{"formula": "Zr5Ga", "sg": "P4/mmm", "xc": "DFT (r2SCAN)", "real part of the dielectric constant at a wavelength of 633 nm": -5.1, "imaginary part of the dielectric constant at a wavelength of 633 nm": 20}
{"formula": "VRh2Pt", "sg": "Amm2", "xc": "DFT (r2SCAN)", "V 3d electron count per atom (filled states)": 3.8, "occupied V 3d band centre relative to E_F [eV]": -2.47, "Rh 4d electron count per atom (filled states)": 8.2, "occupied Rh 4d band centre relative to E_F [eV]": -3.22, "Pt 5d electron count per atom (filled states)": 8.8, "occupied Pt 5d band centre relative to E_F [eV]": -4.41}
{"formula": "hexagonal graphite (C)", "measured": "shear modulus 9.7 GPa (graphite, polycrystal, 298 K, isotropic graphite, extrapolated to zero porosity), Young's modulus 1000 GPa (graphite, single crystal, whisker, tensile modulus along whisker axis), Poisson's ratio 0.31 (graphite, polycrystal, 298 K, isotropic graphite, extrapolated to zero porosity), density 3.51 g/cm³ (lonsdaleite (hexagonal diamond), calculated density), bulk modulus 36 GPa (graphite)", "xc": "r2SCAN+rVV10", "modulus of rigidity [GPa]": 121, "Young's modulus (Y) [GPa]": 291, "ν": 0.21, "mass density [g/cc]": 2.29, "bulk modulus under hydrostatic loading [GPa]": 38.5, "universal anisotropy": 119}
{"formula": "SrPdCu2Si", "sg": "Imm2", "xc": "DFT (r2SCAN)", "real part of the dielectric constant at a wavelength of 633 nm": -5.1, "imaginary part of the dielectric constant at a wavelength of 633 nm": 13}
{"formula": "LaMo2SbO9", "sg": "C2/c", "xc": "DFT (r2SCAN)", "11 component of the elastic stiffness tensor in Voigt notation [GPa]": 101, "12 component of the elastic stiffness tensor in Voigt notation [GPa]": 31.9, "13 component of the elastic stiffness tensor in Voigt notation [GPa]": 26.3, "22 component of the elastic stiffness tensor in Voigt notation [GPa]": 54.4, "23 component of the elastic stiffness tensor in Voigt notation [GPa]": 30.9, "33 component of the elastic stiffness tensor in Voigt notation [GPa]": 58.8}
{"formula": "Cs2LiAgF6", "sg": "P-3m1", "xc": "DFT (r2SCAN)", "N_v at 300 K [per cm³]": 2.4e+21, "E(VB) − E(VB−1) in the spin channel of the valence-band maximum [eV]": 0.00, "energy spacing ΔE between the α- and β-spin valence-band tops [eV]": 0.89}
{"formula": "Cu(NO3)2·6H2O", "sg": "P-1", "xc": "r2SCAN+rVV10", "minimum hydrogen–oxygen bond distance d_min [Å]": 0.97, "minimum nitrogen–oxygen bond distance d_min [Å]": 1.24, "minimum copper–oxygen bond distance d_min [Å]": 1.95}
{"formula": "Hf3MnIr2", "sg": "Cmmm", "xc": "DFT (r2SCAN)", "average QTAIM charge of Hf [e]": 1.59, "average QTAIM charge of Mn [e]": -0.77, "average QTAIM charge of Ir [e]": -2.00}
{"formula": "Y5Zn2In", "sg": "I4/mcm", "xc": "DFT (r2SCAN)", "volume per atom [Å³/atom]": 26.7}
{"formula": "KTlGa2Cl8", "sg": "R-3", "xc": "r2SCAN + SOC", "spin splitting of the valence band [meV]": 0.00, "α (VB spin splitting) [eV Å]": 0.00, "conduction-band spin splitting [meV]": 0.00, "conduction band spin splitting parameter α_c [eV Å]": 0.00}
{"formula": "Cs3ThF7", "sg": "Cm", "xc": "DFT (r2SCAN)", "electron band mass [m₀]": 0.62}
{"formula": "CuAu8", "sg": "I4/mmm", "xc": "DFT (r2SCAN)", "DOS(E_F) (with SOC) [per eV per atom]": 0.29}